Simulation summary

bare Mo(110), band of the twist of CH2 bonded to C and three Mo (mixed with the antisymmetric deformation of CH3 bonded to C; rock of CH3 bonded to C; one mode per cell) at the reacting site before the step Et* → CH2=CH2* + H* (earlier: Et is adsorbed alone), 1.1 nm² cell by rev-vdW-DF2 (remark: such values missed their lab check in r2SCAN+rVV10) → harmonic wavenumber 1131 cm-1
diamond cubic Si in Fd-3m, Sn on Si's site next to interstitial Cu, charge 0, spin 1/2, about C2v symmetry, nucleus: Si with 4 Si at 2.36 to 2.39 Å and 1 Cu at 2.44 Å, 2.44 Å from the atom with the most spin, mean of 2 alike by PBEsol on HSE06 geometries (remark: probably depends on the cell's size; the isotropic part lacks core polarization) → isotropic ²⁹Si hyperfine coupling a -24.3 MHz, axial ²⁹Si hyperfine coupling b (A∥ = a + 2b) 0.09 MHz
cassiterite (tin dioxide), In_Sn center, charge 0, spin 1/2, about Cs symmetry, nucleus: Sn with 6 O at 2.06 to 2.08 Å, 3.69 Å from the atom with the most spin by r²SCAN on HSE06 geometries → net spin on the atom (in its Voronoi cell) -0.001 electrons
α-cristobalite SiO2(101) surface with 4.9 single silanol groups per nm², surface O atom (bonded to Si, and to Ru of the adsorbate; 0.4 Å below the adsorbate-free surface's top heavy atom) beside the adsorbed product of the step O-Ru(C5H5)* + HCOOH → O-Ru(O2CH)* + CpH (earlier: RuCp2 binds at O-H and loses Cp as CpH), 0.61 nm⁻² coverage by r²SCAN on r²SCAN+rVV10 geometries (remark: the product may have lower forms) → Bader charge of O (ground state) -1.35 e, Bader charge of O (with the core hole, counting its charge) -0.81 e
the gas-phase abstraction Ir(cod)Cp + CH3 → Ir(cyclo[CH2CH2CHCHCH2CHCHCH])Cp + CH4, cod: 1,5-cyclooctadiene by transition-state theory with Eckart tunneling on PW6B95-D3(BJ)//ωB97X-D3(BJ) (remark: not checked against measurements) → log10 of the rate constant in cm³ molecule⁻¹ s⁻¹ (100 °C, high-pressure limit) -16.4, log10 of the rate constant in cm³ molecule⁻¹ s⁻¹ (200 °C, high-pressure limit) -15.8, log10 of the rate constant in cm³ molecule⁻¹ s⁻¹ (300 °C, high-pressure limit) -15.4, log10 of the rate constant in cm³ molecule⁻¹ s⁻¹ (400 °C, high-pressure limit) -15.1
Nb3Al in Pm-3n, free-standing 0.2 nm thick (100) film, 1 atomic layer, both faces Al/Nb-terminated, 300 K, current along the more conductive in-plane <100> axis by PBEsol on rescaled r²SCAN geometries (remark: not checked against measurements; functionals differ widely on its moments) → ballistic conductance per width (Fermi level shifted by -0.2 eV) 3.39 G₀/nm, ballistic conductance per width (Fermi level shifted by -0.1 eV) 2.97 G₀/nm, ballistic conductance per width (Fermi level shifted by +0.1 eV) 3.25 G₀/nm, ballistic conductance per width (Fermi level shifted by +0.2 eV) 3.72 G₀/nm
C in Fd-3m, Mo on C's site, charge 0, spin 1, about Td symmetry, nucleus: Mo with 12 C at 1.86 to 2.59 Å, part of the defect and with the most spin by PBEsol on HSE06 geometries (remark: transition-metal guests' couplings missed their lab check; the orbital term is left out, and may be large) → isotropic ⁹⁵Mo hyperfine coupling a 29.6 MHz, axial ⁹⁵Mo hyperfine coupling b (A∥ = a + 2b) 0.00 MHz
monoclinic gallium(III) oxide, nearest-neighbor N_O–Ti_Ga pair, charge 0, on the O site with 3 Ga at 1.84 to 1.94 Å and the Ga site with 6 O at 1.94 to 2.07 Å, atom: Ti with 1 N at 1.80 Å and 5 O at 1.95 to 2.17 Å, part of the defect by PBEsol ΔSCF on r²SCAN geometries (remark: such values missed their lab check, which had only other elements; less sure, as charge may have moved towards the hole) → core-level Ti 2p binding-energy shift (relative to Ti on Ga's site at charge +1) -1.35 eV
bixbyite indium(III) oxide, Cd_In center, charge 0, spin 1/2, on the In site with 6 O at a mean 2.19 Å, about C2 symmetry, nucleus: In with 6 O at 2.13 to 2.24 Å, 2.24 Å from the atom with the most spin, mean of 2 alike by r²SCAN on HSE06 geometries (remark: the sign means little, as η is near 1) → quadrupole coupling eQVzz/h of ¹¹⁵In 96.3 MHz
one additional F atom incorporated in an amorphous Hf41Si11N48 matrix, ensemble average over cells, tunneling effects ignored by RPBE + harmonic transition-state theory on rescaled r²SCAN geometries and vibrations (remark: not checked against measurements; a most stable site has a host atom moved to another place, and a lower one may have been missed; mostly host atoms move at a saddle, so the prefactor is poor; for H in metallic glasses such barriers are mostly above the measured ones; a learned potential made the glass; may be off by several orders of magnitude) → log10 of the diffusivity in m²/s (25 °C) -50.1, log10 of the diffusivity in m²/s (100 °C) -41.4, log10 of the diffusivity in m²/s (400 °C) -26.0
zinc-blende gallium phosphide in F-43m, cubic, Al_i center, charge state +1, free-carrier scattering neglected, defect concentration 1 × 10²⁰ cm⁻³ by r²SCAN + T-matrix and Boltzmann transport (remark: this method missed its lab check on dopants that give free carriers; the defect's scattering is probably a little low) → mean phonon-defect scattering rate from the force-constant change alone (0.5 THz) 0.022 ns⁻¹, mean phonon-defect scattering rate from the force-constant change alone (1 THz) 0.49 ns⁻¹, mean phonon-defect scattering rate from the force-constant change alone (1.5 THz) 6.9 ns⁻¹, mean phonon-defect scattering rate from the force-constant change alone (2 THz) 160 ns⁻¹, mean phonon-defect scattering rate from the force-constant change alone (3 THz) 94 ns⁻¹
CoSi2 in Fm-3m, Sc migration by the vacancy mechanism, starting from Sc on Co's site and a vacancy of Co, whose lowest pair has Sc moved to Si's site, rich limits set by the pure elements or spontaneous vacancies, ignoring other compounds by optB86b-vdW on r²SCAN geometries (remark: the same calculation in r2SCAN missed its lab check; diffusion in real samples may be far faster) → activation energy of diffusion with equilibrium vacancies (Co-rich) 2.84 eV, activation energy of diffusion with equilibrium vacancies (Si-rich) 1.49 eV
rutile (titanium dioxide), Co_Ti center, charge -2, spin 3/2, about D2h symmetry, nucleus: Co with 6 O at 2.05 to 2.08 Å, part of the defect and with the most spin by DD-PBE0 on HSE06 geometries (remark: transition-metal guests' couplings missed their lab check; the orbital term is left out, and may be large) → isotropic ⁵⁹Co hyperfine coupling a -158 MHz, axial ⁵⁹Co hyperfine coupling b (A∥ = a + 2b) -24.7 MHz
CH3CH2I(a) → CH3CHI(a) + H(a) on Ru(0001) precovered with 0.6 p-cymene/nm², 1.59 nm² cell, cymene: p-cymene by RPBE//rev-vdW-DF2 (remark: only an estimate, as no saddle converged; the clean surface's cell may differ in width; the clean surface's value is doubtful; further bonds break past the saddle; the top lies below the separated reactants or products) → energy of the transition state less that on the clean surface, both relative to the gas 0.44 eV
RhAl (rhodium aluminide) in Pm-3m, cubic, Sb_Al center by r2SCAN (remark: not checked against measurements) → solution energy (against bulk Sb and bulk Al) 3.43 eV
one additional O atom incorporated in an amorphous Ta50C25N25 matrix, one supercell, highest-energy transition state of the easiest percolating path, with Ta atoms at 1.92, 2.01 and 2.09 Å, ZPE not included by r2SCAN (remark: not checked against measurements; a saddle's energy may be too low, if the glass itself settled; a most stable site has a host atom moved to another place, and a lower one may have been missed; for H in metallic glasses such barriers are mostly above the measured ones; a learned potential made the glass) → activation energy of diffusion 2.93 eV
amorphous SiOCN network in which 11% of the atoms are hydrogen (simulation cell Si40O40N18C10H14), reaction Si-O + CH3OH → Si-OCH3 + H-O of one molecule with one Si-O bond, in the reaction product, for a 1.6 Å bond chosen as representative, where the Si under attack was bound to 3 O and 1 C and the departing O to 2 Si at 120° to the bond by r²SCAN+rVV10 (remark: the glass is a bond-switching model; other bonds change too; the attacked bond doesn't fully break) → distance from the attacked Si to the leaving O 1.77 Å, distance from the attacked Si to the molecule's O 1.74 Å, distance from the molecule's O to the transferred H 3.27 Å, distance from the leaving O to the transferred H 0.98 Å
amorphous In-Ga-Zn oxide (In:Ga:Zn = 2:1:3), O atom (neighbours Zn at 1.92 Å (which has 4 O), Ga at 2.07 Å (5 O), Zn at 2.24 Å (5 O), In at 2.30 Å (5 O), In at 2.34 Å (5 O); 2.88 Å from the defect) at an O vacancy (charge +2; the missing O was bonded to 3 In and 1 Zn; nearest metals In at 2.3 Å, In at 2.3 Å, In at 2.4 Å, Zn at 2.8 Å and Zn at 3.3 Å) by r2SCAN (remark: not checked against measurements; a learned potential made the glass; without the cell's charged background, about 0.2 eV higher per unit of positive charge; with the core hole its sign may differ) → initial-state O 1s binding-energy shift (relative to its element's mean in the defect-free film) 0.50 eV, initial-state O 1s binding-energy shift (relative to the same atom without the defect) 0.37 eV
2H-aluminum nitride, Co_i center, in the q = -1 charge state by PBEsol (remark: from a small supercell, whose images affect the defect strongly) → on-site force constant of Co (softest direction) 16.1 eV/Å², on-site force constant of Co (intermediate direction) 18.2 eV/Å², on-site force constant of Co (stiffest direction) 18.3 eV/Å²
a-InGaZnO (In:Ga:Zn = 4:1:1), O atom (bonded to 4 In; 2.86 Å from the defect) at an O vacancy (charge +2; the missing O was bonded to 2 In and 1 Zn; nearest metals Zn at 1.9 Å, In at 1.9 Å, In at 2.3 Å, In at 3.1 Å and In at 3.2 Å) by HSE06 on r²SCAN geometries (remark: such values missed their lab check; a learned potential made the glass) → quadrupole coupling C_Q of ¹⁷O 2.24 MHz
gallium zinc oxide (amorphous, 1 Ga per 1 Zn), Zn atom (bonded to 3 O and 1 H; to 3 O without the defect; 1.70 Å from the defect) at an O vacancy with one H 2.8 Å away (charge -1; as H on metal; the missing O was bonded to 2 Ga and 1 Zn; the metals nearest to the vacant site are Ga at 1.5 Å, Zn at 1.9 Å, Ga at 2.1 Å, Zn at 3.3 Å and Ga at 3.4 Å) by LAK on r²SCAN geometries (remark: such values missed their lab check; a learned potential made the glass; metals trap two of the electrons) → quadrupole coupling C_Q of ⁶⁷Zn -19.3 MHz
gas-phase ligand exchange between RhCl3 and Ga(CH3)3 to form Rh(CH3)Cl2 and Ga(CH3)2Cl by ωB97X-D3(BJ) (remark: a ground state's spin is unsure) → Rh-Cl distance (reacting bond in the first reactant) 2.16 Å, Rh-Cl Mayer bond order (reacting bond in the first reactant) 1.09, Hirshfeld charge on the Rh in the first reactant 0.47 e
clean GaSb(110), etch step *GaBr + HBr(g) → *GaBr-Br + H (on 1 Sb), where Br is shared with Ga (HBr splitting its H-Br bond; once the site has reacted with 1 HBr), cell area 1.58 nm² by r²SCAN+rVV10 (remark: charges from the smooth valence density) → total Bader charge of the atoms that came from the gas (with the products adsorbed) -0.81 e
indium gallium oxide (amorphous, 1 In per 5 Ga), O atom (bonded to 1 In and 2 Ga; 3.31 Å from the defect) at an O vacancy with two H 3.9 and 4.1 Å away (charge 0; as two H on metals; the missing O was bonded to 3 Ga; the metals nearest to the vacant site are Ga at 2.1 Å, Ga at 2.1 Å, Ga at 2.8 Å, Ga at 2.9 Å and Ga at 2.9 Å) by r2SCAN (remark: such values missed their lab check; a learned potential made the glass; includes a lasting rearrangement of the glass) → quadrupole coupling C_Q of ¹⁷O 5.18 MHz, field-gradient asymmetry η 0.41